Computed values

Q: What does DFT (PBEsol) give for monoclinic HfSi3C3Sn (Cm)?
A: The mean distance from the Hf site to its 4 nearest neighbours is 2.349 Å.

Task: estimate the DFT (PBE) result for GeHf2O6 (C2).
Answer: mean distance from the Hf site to its 4 nearest neighbours 1.953 Å